Within r²SCAN, IrPtGa₄ in I4₁/amd is found to have a number of electrons in occupied 5d states per Ir atom of 8.1, an occupied Ir 5d band center relative to the Fermi level of -2.99 eV, a number of electrons in occupied 5d states per Pt atom of 9.0, an occupied Pt 5d band center relative to the Fermi level of -3.97 eV, a number of electrons in occupied 4s states per Ga atom of 1.1 and an occupied Ga 4s band center relative to the Fermi level of -6.94 eV.

Within r²SCAN, AuSc₄N₃ in P6₃/mmc is found to have a number of electrons in occupied 5d states per Au atom of 9.6, an occupied Au 5d band center relative to the Fermi level of -4.80 eV, a number of electrons in occupied 3d states per Sc atom of 1.5, an occupied Sc 3d band center relative to the Fermi level of -3.42 eV, a number of electrons in occupied 2p states per N atom of 4.3 and an occupied N 2p band center relative to the Fermi level of -3.96 eV.

Within r²SCAN+rVV10, (C₆H₈N₂)(C₆Br₂F₄) in P1̄ is found to have a number of electrons in occupied 2p states per C atom of 2.6, a C 2p-band center vs. VBM (occupied states) of -5.16 eV, a number of electrons in occupied 1s states per H atom of 0.7, a H 1s-band center vs. VBM (occupied states) of -5.24 eV, a number of electrons in occupied 2p states per N atom of 3.6 and a N 2p-band center vs. VBM (occupied states) of -3.69 eV.

Within r²SCAN, CoRuAs6 in C2/m is found to have a number of electrons in occupied 4p states per As atom of 3.3 and an occupied As 4p band center relative to the Fermi level of -3.16 eV.